When the reaction N(surface) + 3/2 Br2(g) → 3 Br(surface) + 1/2 N2(g) on originally bare GaN(10$\bar{1}$0) in which 4.1 N per nm² were replaced by 3 Br apiece (0.99 nm² surface cell) is calculated with RPBE//r2SCAN+rVV10 (remark: not checked against measurements; a rebuilt layer, which a real surface needn't reach), the average reaction energy from zero to this coverage is -3.11 eV.
When the reaction NH2(surface) + HF(g) → F(surface) + NH3(g) on reconstructed α-cristobalite SiO$_{2}$(101) bearing NH$_{2}$, after substitution of 2.5 NH$_{2}$/nm² by F (1.63 nm² surface cell) is calculated with HSE06//r2SCAN+rVV10 (remark: not checked against measurements; the surface is metastable, as it has a lower form), the average reaction energy from zero to this coverage is -0.86 eV and the mean ΔE$_{rxn}$ from 1.2 nm⁻² up to this coverage is -0.85 eV.
We ran HSE06//r2SCAN+rVV10 on the reaction H2S(g) → S(surface) + H2(g) on bare buckled-dimer Ge(100), p(2×2) cell, following sulfur adsorption to 9.4 × 10¹⁴ cm⁻² (1.28 nm² surface cell) (remark: r2SCAN+rVV10 missed its lab check on metals; a rebuilt layer, which a real surface needn't reach) and found that its average reaction energy from zero to this coverage is -0.58 eV.
When the reaction 2 N(surface) + 3 H2O(g) → 3 O(surface) + 2 NH3(g) on reconstructed clean β-Si$_{3}$N$_{4}$(0001) with 2 N replaced by 3 O at 1.3 sites per nm² (1.50 nm² surface cell) is calculated with rev-vdW-DF2//r2SCAN+rVV10 (remark: not checked against measurements; a rebuilt layer, which a real surface needn't reach; its edge-sharing tetrahedra may be unusually reactive), the average reaction energy from zero to this coverage is -5.44 eV and the mean ΔE$_{rxn}$ from 0.7 nm⁻² up to this coverage is -6.39 eV.
We ran r2SCAN+rVV10 on the reaction S(g) → S(surface) on Au(100) surface carrying 3.0 adsorbed sulfur atoms per nm², with no termination before adsorption (1.34 nm² surface cell) (remark: this method missed its lab check) and found that its average reaction energy from zero to this coverage is -3.96 eV.
We ran RPBE//r2SCAN+rVV10 on the reaction H2O(g) → O(surface) + H2(g) on rearranged form of bare C54-TiSi2(001), after adsorbing 0.6 O per nm² (1.57 nm² cell) (remark: not checked against measurements; a rebuilt layer, which a real surface needn't reach) and found that its average reaction energy from zero to this coverage is -1.45 eV.
When the reaction HF(g) → F(surface) + 1/2 H2(g) on initially clean GaAs(110) after adsorption of 1.5 F atoms per nm² (1.35 nm² surface cell) is calculated with HSE06//r2SCAN+rVV10 (remark: r2SCAN+rVV10 missed its lab check on metals; a rebuilt layer, which a real surface needn't reach), the average reaction energy from zero to this coverage is -0.17 eV.
When the reaction O(surface) + 2 HCl(g) → 2 Cl(surface) + H2O(g) on initially bare Cu2O(111), after replacing 4.8 O per nm² by 2 Cl each (1.24 nm² cell) is calculated with r2SCAN+rVV10 (remark: not checked against measurements; a rebuilt layer, which a real surface needn't reach), the average reaction energy from zero to this coverage is -2.33 eV and the mean ΔE$_{rxn}$ from 2.4 nm⁻² up to this coverage is -1.91 eV.
When the reaction HI(g) → I(surface) + 1/2 H2(g) on Ru(0001) surface carrying 1.3 adsorbed iodine atoms per nm², with no termination before adsorption (0.76 nm² surface cell) is calculated with r2SCAN+rVV10 (remark: this method missed its lab check), the average reaction energy from zero to this coverage is -2.70 eV.
When the reaction 1/2 Br2(g) → Br(surface) on Ag(111) surface carrying 1.2 adsorbed bromine atoms per nm², with no termination before adsorption (0.86 nm² surface cell) is calculated with rev-vdW-DF2//r2SCAN+rVV10 (remark: r2SCAN+rVV10 missed its lab check), the average reaction energy from zero to this coverage is -1.58 eV.
We ran RPBE//r2SCAN+rVV10 on the reaction HBr(g) → HBr(surface, split or whole) on initially bare tetragonal SrTiO3(001), SrO-ended, after adsorbing 0.8 HBr per nm² (1.21 nm² cell) (remark: not checked against measurements) and found that its average reaction energy from zero to this coverage is -2.42 eV.
When the reaction 1/2 Br2(g) → Br(surface) on initially bare Mo(211), after adsorbing 1.0 Br per nm² (0.97 nm² cell) is calculated with r2SCAN+rVV10 (remark: this method missed its lab check; r2SCAN+rVV10's magnetism here may be an artefact), the average reaction energy from zero to this coverage is -3.26 eV.
When the reaction O(surface) + 1/2 S2(g) → S(surface) + 1/2 O2(g) on S-substituted monoclinic WO$_{3}$(001) (3.7 O/nm² replaced, initially bare surface) (1.08 nm² surface cell) is calculated with r2SCAN+rVV10 (remark: not checked against measurements), the average reaction energy from zero to this coverage is 1.79 eV.
When the reaction H2O(g) → O(surface) + H2(g) on Pd(111) surface carrying 15.3 adsorbed oxygen atoms per nm², with no termination before adsorption (0.79 nm² surface cell) is calculated with r2SCAN+rVV10 (remark: this method missed its lab check; a rebuilt layer, which a real surface needn't reach; its electronic state is in doubt; r2SCAN+rVV10's magnetism here may be an artefact), the average reaction energy from zero to this coverage is 1.55 eV.
When the reaction 1/2 O2(g) → O(surface) on pristine p(2×2)-reconstructed Si$_{0.5}$Ge$_{0.5}$(100) slab with tilted dimers after O adsorption at 9.8 per nm² (1.23 nm² surface cell) is calculated with rev-vdW-DF2//r2SCAN+rVV10 (remark: r2SCAN+rVV10 missed its lab check on metals; a rebuilt layer, which a real surface needn't reach; one random arrangement of the alloy), the average reaction energy from zero to this coverage is -4.01 eV and the mean ΔE$_{rxn}$ from 6.5 nm⁻² up to this coverage is -4.01 eV.
When the reaction HF(g) → F(surface) + 1/2 H2(g) on Si(111)(2×2) + 15.6 F/nm², adsorbed on the bare adatom–rest-atom surface (1.53 nm² surface cell) is calculated with HSE06//r2SCAN+rVV10 (remark: r2SCAN+rVV10 missed its lab check on metals; a rebuilt layer, which a real surface needn't reach), the average reaction energy from zero to this coverage is -1.44 eV.
When the reaction O(surface) + 2 HF(g) → 2 F(surface) + H2O(g) on rearranged form of fluorinated hexagonal La2O3(0001), with F, after replacing 0.8 O per nm² by 2 F each (1.20 nm² cell) is calculated with HSE06//r2SCAN+rVV10 (remark: not checked against measurements), the average reaction energy from zero to this coverage is -1.55 eV.
When the reaction 1/2 Cl2(g) → Cl(surface) on Rh(100) surface carrying 3.5 adsorbed chlorine atoms per nm², with no termination before adsorption (1.15 nm² surface cell) is calculated with RPBE//r2SCAN+rVV10 (remark: r2SCAN+rVV10 missed its lab check), the average reaction energy from zero to this coverage is -1.80 eV and the mean ΔE$_{rxn}$ from 0.9 nm⁻² up to this coverage is -1.79 eV.
When the reaction HI(g) → I(surface) + 1/2 H2(g) on W(110) surface carrying 1.2 adsorbed iodine atoms per nm², with no termination before adsorption (0.85 nm² surface cell) is calculated with r2SCAN+rVV10 (remark: this method missed its lab check), the average reaction energy from zero to this coverage is -2.71 eV.
We ran RPBE//r2SCAN+rVV10 on the reaction HF(g) → HF(surface, split or whole) on initially bare rutile SnO2(110), after adsorbing 4.7 HF per nm² (1.29 nm² cell) (remark: not checked against measurements; sensitive to the slab's thickness) and found that its average reaction energy from zero to this coverage is -1.31 eV and its mean ΔE$_{rxn}$ from 3.1 nm⁻² up to this coverage is -1.14 eV.
We ran rev-vdW-DF2//r2SCAN+rVV10 on the reaction HF(g) → HF(surface, split or whole) on fluorinated anatase TiO2(001), with 4.7 terminal F per nm², after adsorbing 1.6 HF per nm² (1.28 nm² cell) (remark: not checked against measurements; a rebuilt layer, which a real surface needn't reach) and found that its average reaction energy from zero to this coverage is -1.11 eV and its mean ΔE$_{rxn}$ from 0.8 nm⁻² up to this coverage is -1.33 eV.
When the reaction Cl(g) → Cl(surface) on initially unpassivated 4H-SiC(11$\bar{2}$0) with 1.9 nm⁻² adsorbed Cl (1.07 nm² surface cell) is calculated with rev-vdW-DF2//r2SCAN+rVV10 (remark: r2SCAN+rVV10 missed its lab check on metals), the average reaction energy from zero to this coverage is -3.58 eV.
We ran r2SCAN+rVV10 on the reaction 1/2 S2(g) → S(surface) on CoSi$_{2}$(111) (Si/Co/Si trilayer termination) + 0.9 S/nm² (adsorbed on the bare surface) (1.10 nm² surface cell) (remark: not checked against measurements) and found that its average reaction energy from zero to this coverage is -2.03 eV.
We ran r2SCAN+rVV10 on the reaction H(surface) + 1/2 F2(g) → F(surface) + 1/2 H2(g) on diamond(111), with one H on each top C atom, after replacing 13.7 H per nm² by F (0.88 nm² surface cell) (remark: this method missed its lab check on metals) and found that its average reaction energy from zero to this coverage is -1.86 eV.
When the reaction HCl(g) → Cl(surface) + 1/2 H2(g) on initially clean AlN(10$\bar{1}$0) after adsorption of 13.0 Cl atoms per nm² (0.93 nm² surface cell) is calculated with r2SCAN+rVV10 (remark: not checked against measurements; a rebuilt layer, which a real surface needn't reach), the average reaction energy from zero to this coverage is -0.46 eV.
When the reaction H(g) → H(surface) on Ir(111) surface carrying 11.8 adsorbed hydrogen atoms per nm², with no termination before adsorption (0.76 nm² surface cell) is calculated with rev-vdW-DF2//r2SCAN+rVV10 (remark: r2SCAN+rVV10 missed its lab check), the average reaction energy from zero to this coverage is -2.89 eV.
When the reaction HF(g) → HF(surface, split or whole) on rearranged bare monoclinic ZrO$_{2}$(001) after adsorption of 2.8 HF/nm² (1.07 nm² surface cell) is calculated with rev-vdW-DF2//r2SCAN+rVV10 (remark: not checked against measurements; a rebuilt layer, which a real surface needn't reach), the average reaction energy from zero to this coverage is -2.18 eV and the mean ΔE$_{rxn}$ from 0.9 nm⁻² up to this coverage is -2.03 eV.
When the reaction HF(g) → HF(surface, split or whole) on hydroxylated α-Al2O3(1-102), with 4.1 terminal OH and 4.1 bridging OH per nm², after adsorbing 4.9 HF per nm² (1.22 nm² surface cell) is calculated with rev-vdW-DF2//r2SCAN+rVV10 (remark: not checked against measurements; the starting surface has a lower form), the average reaction energy from zero to this coverage is -2.00 eV and the mean ΔE$_{rxn}$ from 3.3 nm⁻² up to this coverage is -1.58 eV.
We ran rev-vdW-DF2//r2SCAN+rVV10 on the reaction I(g) → I(surface) on initially clean TiN(100) after adsorption of 5.6 I atoms per nm² (0.71 nm² surface cell) (remark: not checked against measurements) and found that its average reaction energy from zero to this coverage is -2.69 eV.